First-principles data

DFT (r2SCAN) gives CaLuIr4 in F-43m a V/N of 17.5 Å³ per atom.